Computed values

r2SCAN predicts that ScAu4 (I4/m) has a scandium 3d occupation number per atom of 1.9, an EF-referenced center of mass of the occupied Sc 3d partial DOS of -2.82 eV, a gold 5d occupation number per atom of 9.7 and an EF-referenced center of mass of the occupied Au 5d partial DOS of -4.72 eV.
r2SCAN predicts that tetragonal Nb2RuTa2 (I4/mmm) has a 400–700 nm absorption cross section per volume of a sphere in water in the small-particle limit of 12 μm²/μm³ and a 700–1350 nm absorption cross section per volume of a sphere in water in the small-particle limit of 3.3 μm²/μm³.
r2SCAN predicts that cubic HfMn4Sn (F-43m) has a density of states at the Fermi energy of 0.68 per eV per atom.
r2SCAN gives monoclinic EuO8TlW2 (C2/c) an onset of opposite-spin states below the top of the valence band of 0.01 eV and an E_CBM(opposite spin) − E_CBM of 3.27 eV.